PET-OMat-S (machine-learned potential) run on Mn2AuAl in Pmmm, -0.75% biaxial strain in the (001) plane finished: volume per atom = 14.7 Å3/atom
HSE06@PBE run on MgZnSnO4 in Imma, at 6 GPa finished: theoretical band gap Eg = 3.52 eV